Simulation summary

r²SCAN+rVV10 gives Ba2P2S6 (P21/c) (600 K) a cubic forces at classical thermal displacements percent of harmonic of 23, a four phonon percent of heat carrying phonons scattering of 13 and a tunnelling percent of conductivity of 20.